Computed values

PbCaSSe (R3m, #160) / DFT (PBEsol) / reciprocal of the direction-averaged inverse hole effective mass 0.292 m_0 / modulus of rigidity (Hill average) 32.09 GPa / Young's modulus (Voigt–Reuss–Hill average) 80.87 GPa / elastic modulus C<sub>11</sub> 93.86 GPa / elastic modulus C<sub>12</sub> 29.87 GPa
Zn<sub>3</sub>Cd<sub>2</sub>S<sub>2</sub>Se<sub>3</sub> (Imm2, #44), (001)-plane biaxial strain: +0.5% / Stillinger-Weber (force field) / strain energy per atom 0.385 meV per atom / mean in-plane stress (negative in compression) 0.531 GPa
Zn<sub>2</sub>CdMg<sub>2</sub>S<sub>5</sub> (I-4m2, #119) / DFT (PBEsol) / mean atomic volume 22 Å^3/atom
NbSe<sub>3</sub>S<sub>8</sub> (C2, #5) / r2SCAN+D3(BJ) / average DOS within approximately ±0.4 eV of the Fermi level 0.447 states/eV per atom / highest Gamma-point phonon wavenumber of the calculated cell 401.8 cm-1
CaMg2CdO4 (Cmmm) / hybrid DFT (HSE06) (remark: doubtful: it includes the strain energy of another functional's geometry) / enthalpy of mixing ΔH<sub>mix</sub> from the Cmmm end members Mg<sub>3</sub>CdO<sub>4</sub> and Ca<sub>3</sub>CdO<sub>4</sub> 113.9 meV per atom
Ti3N (R-3c) / SevenNet-0 (machine-learned potential) / bulk modulus B 137 GPa
Al<sub>2</sub>CuPt (P-6m2, #187) / SOGGA11 / computed E<sub>gap</sub> 0.0 eV
WTa<sub>2</sub>N<sub>3</sub> (P-62c, #190) / DFT (r2SCAN) / enthalpy of formation -0.9 eV per atom